Computed values

vdW-DF-cx gives Sc4O4(OH)2S (space group No. 166) a total magnetic moment per atom of 0.00 Bohr magnetons per atom.
r2SCAN gives BeAl2Ge2O8 (space group No. 142) a total magnetic moment per atom of 0.00 Bohr magnetons per atom.
r2SCAN gives La12Sn3TcO24 (space group No. 148) a computed energy band gap of 1.29 eV.
the study of a defect (r²SCAN, against HSE06's band edges, with one trapped carrier's self-interaction removed) predicts that Cu_Zn in ZnAlPS (space group No. 26) has a defect formation energy at mid-gap under the most favorable growth conditions of 0.31 eV.
r2SCAN gives Cd2PCl (space group No. 122) a theoretical density of 4.34 g cm⁻³, a decomposition energy ΔE_d (compound minus competing phases) of 41 meV atom⁻¹ and a crystal binding energy relative to isolated atoms of 2.29 eV atom⁻¹.
r2SCAN predicts that La3Au3Sb4 (space group No. 220) has a compression modulus of 78 GPa.
r2SCAN gives NaHf3N4 (space group No. 166) a theoretical density of 10.35 g cm⁻³, a decomposition energy ΔE_d (compound minus competing phases) of 26 meV atom⁻¹, a crystal binding energy relative to isolated atoms of 6.62 eV atom⁻¹ and a total DOS at the Fermi energy of 0.15 per eV per atom.
r²SCAN+rVV10 gives InVO2F4 (space group P-1) a compression modulus of 35 GPa.
r²SCAN+D4 gives Ta5SeS2 (space group No. 99) an E_form of -0.67 eV atom⁻¹.
r2SCAN gives the (0001) surface of LaY2Pt9 (space group R-3m) a surface formation energy of 1.50 J/m².
HSE06 gives TlGa3As4 (space group No. 121) a computed energy band gap of 0.60 eV.
r2SCAN gives YMnGe (space group No. 189) a shear modulus of elasticity of 56 GPa and a modulus of elasticity of 136 GPa.
HSE06 predicts that RbGa3Te4 (space group No. 55) has a computed direct gap E_g^dir of 1.46 eV.
r2SCAN predicts that Ba3Ge4S (space group No. 140) has a total magnetic moment per atom of 0.00 Bohr magnetons per atom.
r2SCAN predicts that Li2ZnGeS4 (space group No. 7) has a shear modulus of elasticity of 22 GPa and a modulus of elasticity of 57 GPa.
r2SCAN gives a (110)-oriented surface of HfNi7 (space group No. 225) an E_vac − E_F of 4.15 eV.